Computed values

According to LAK, N on O's site in a stack of monoclinic HfO₂(010) between Mo(110) electrodes (4.4 Å from the electrode's outer plane at interface 1, in the monoclinic HfO2, at a site bonded to 3 Hf, 9.4×10¹³ per cm²) (remark: one site in one model; not checked against measurements) has a defect formation energy, E_F set by the metal electrode, μ from the total energies of the N₂ and O₂ molecules of 3.49 eV.